Simulation summary

When Hf3Ta2S2Se8 (Cm) (under biaxial strain of +2% in the (010) plane, other dimensions fixed) is calculated with PBE+D3(BJ), the D(E) averaged from about 0.4 eV below to about 0.4 eV above EF is 0.317 states/eV per atom, the strain energy per atom is 5.027 meV/atom and the direction-averaged in-plane stress σip (positive for tension) is 1.785 GPa.
We ran PBEsol on Co3Ni2Si10 (Immm) (+3% (001) biaxial strain) and found that its D(E) averaged from about 0.4 eV below to about 0.4 eV above EF is 0.231 states/eV per atom and its direction-averaged in-plane stress σip (positive for tension) is 8.098 GPa.
We ran PBE+D3(BJ) on NbW3Se8 (Imm2) (+1% (010) biaxial strain) (remark: doubtful) and found that its D(E) averaged from about 0.4 eV below to about 0.4 eV above EF is 0.261 states/eV per atom.
We ran LDA on ZrMoN2 (P-3m1) (P-3m1 order with 8% unlike pairs) and found that its D(E) averaged from about 0.4 eV below to about 0.4 eV above EF is 0.454 states/eV per atom.
We ran r2SCAN+rVV10 on CoNi3Si8 (Pmmm) (remark: doubtful) and found that its D(E) averaged from about 0.4 eV below to about 0.4 eV above EF is 0.159 states/eV per atom.
We ran PBEsol on RuRhCo2Al4 (Pmm2) and found that its D(E) averaged from about 0.4 eV below to about 0.4 eV above EF is 0.398 states/eV per atom.
When ZnGa4 (Ccce) is calculated with PBE, the D(E) averaged from about 0.4 eV below to about 0.4 eV above EF is 0.382 states/eV per atom.
We ran r2SCAN on VPtS2Se2 (P3m1) and found that its D(E) averaged from about 0.4 eV below to about 0.4 eV above EF is 0.421 states/eV per atom, its electron spin polarization in an energy window around EF is 69.80 % and its highest spin magnetic moment among all atomic sites is 1.426 Bohr magnetons.
When CSi11 (C222) is calculated with PBEsol, the D(E) averaged from about 0.4 eV below to about 0.4 eV above EF is 0.348 states/eV per atom.
We ran LDA on ordered PtRuGe0.5Si0.5 (R3m) and found that its D(E) averaged from about 0.4 eV below to about 0.4 eV above EF is 0.747 states/eV per atom.
When Re2WTiTe8 (Pm) is calculated with PBE+D3(BJ), the D(E) averaged from about 0.4 eV below to about 0.4 eV above EF is 0.451 states/eV per atom.
When Ti3AlC2 (P63/mmc) is calculated with PBE, the D(E) averaged from about 0.4 eV below to about 0.4 eV above EF is 0.322 states/eV per atom.
When TaNb3O8 (P2/m) is calculated with PBE+D3(BJ), the D(E) averaged from about 0.4 eV below to about 0.4 eV above EF is 0.609 states/eV per atom.
We ran PBEsol on YTi4Cu3O12 (Im-3) and found that its D(E) averaged from about 0.4 eV below to about 0.4 eV above EF is 0.211 states/eV per atom and its highest spin magnetic moment among all atomic sites is 0.428 Bohr magnetons.
We ran PBEsol on Nb5MoC3P3 (P3m1) and found that its D(E) averaged from about 0.4 eV below to about 0.4 eV above EF is 0.529 states/eV per atom.
When Ge2C (P3m1) is calculated with r2SCAN+rVV10, the D(E) averaged from about 0.4 eV below to about 0.4 eV above EF is 0.263 states/eV per atom.
We ran r2SCAN on MnPdOSe (Cm) and found that its D(E) averaged from about 0.4 eV below to about 0.4 eV above EF is 0.457 states/eV per atom and its highest spin magnetic moment among all atomic sites is 3.502 Bohr magnetons.
We ran PBEsol on Pt3PdSi4 (Pmc21) (-0.5% uniaxial deformation along [100]) and found that its D(E) averaged from about 0.4 eV below to about 0.4 eV above EF is 0.252 states/eV per atom, its strain energy per atom is 0.143 meV/atom and its σ (uniaxial, tension positive) is -0.735 GPa.
We ran LDA on Mn5Si3-type Zr5Si3 and found that its D(E) averaged from about 0.4 eV below to about 0.4 eV above EF is 0.546 states/eV per atom.
When VMo4Si10 (I4/mmm) (+1.6% uniaxial deformation along [001]) is calculated with PBEsol, the D(E) averaged from about 0.4 eV below to about 0.4 eV above EF is 0.209 states/eV per atom, the strain energy per atom is 4.520 meV/atom and the σ (uniaxial, tension positive) is 6.918 GPa.
When ThCoGa4 (Cmcm) (uniaxial [001] strain of -4.5%, laterally clamped) is calculated with r2SCAN, the D(E) averaged from about 0.4 eV below to about 0.4 eV above EF is 0.375 states/eV per atom, the strain energy per atom is 21.60 meV/atom and the σ (uniaxial, tension positive) is -9.259 GPa.
When NbMoCu3Al3 (Pm) (+3% shear strain between [100] and [010]) is calculated with PBE, the D(E) averaged from about 0.4 eV below to about 0.4 eV above EF is 0.556 states/eV per atom, the strain energy per atom is 4.558 meV/atom and the σ_shear is 3.348 GPa.
We ran PBE on Ni2Ge (Pnma) and found that its D(E) averaged from about 0.4 eV below to about 0.4 eV above EF is 0.494 states/eV per atom.
We ran r2SCAN on MnVO4 (Pmn21) ([100], [001] shear strain component = +6.75%) and found that its D(E) averaged from about 0.4 eV below to about 0.4 eV above EF is 0.232 states/eV per atom, its electron spin polarization in an energy window around EF is 99.70 % and its highest spin magnetic moment among all atomic sites is 2.942 Bohr magnetons.
We ran PBE on LaIr3 (R-3m) (+0.8% (0001) biaxial strain) (remark: doubtful: the average over energy may be far from the value at the Fermi level itself, and can even change the other way) and found that its D(E) averaged from about 0.4 eV below to about 0.4 eV above EF is 0.873 states/eV per atom.
When Ta2Nb2CuAgAl10 (I4/mmm) is calculated with PBE (remark: doubtful: the average over energy may be far from the value at the Fermi level itself, and can even change the other way), the D(E) averaged from about 0.4 eV below to about 0.4 eV above EF is 0.553 states/eV per atom.
We ran PBEsol on Ru4Pt2NiAl7 (P4mm) (at 4 GPa) and found that its D(E) averaged from about 0.4 eV below to about 0.4 eV above EF is 0.437 states/eV per atom.
We ran PBE on D023 MnPd3 (I4/mmm) (spins alternating (100) planes) (remark: doubtful) and found that its D(E) averaged from about 0.4 eV below to about 0.4 eV above EF is 0.767 states/eV per atom.
We ran WC on TiMoN2 (P-6) (+4.5% (0001) biaxial strain) and found that its D(E) averaged from about 0.4 eV below to about 0.4 eV above EF is 0.208 states/eV per atom.
When Ba3TaTi2O9 (Cmmm) (+1% uniaxial deformation along [001]) is calculated with WC, the D(E) averaged from about 0.4 eV below to about 0.4 eV above EF is 0.188 states/eV per atom.
We ran LDA on TaTi2SnSe8 (P2/m) and found that its D(E) averaged from about 0.4 eV below to about 0.4 eV above EF is 0.386 states/eV per atom.
We ran r2SCAN on Co3Ir2Si10 (R-3m) (-0.8% (010) biaxial strain) and found that its D(E) averaged from about 0.4 eV below to about 0.4 eV above EF is 0.302 states/eV per atom, its strain energy per atom is 1.743 meV/atom and its direction-averaged in-plane stress σip (positive for tension) is -2.508 GPa.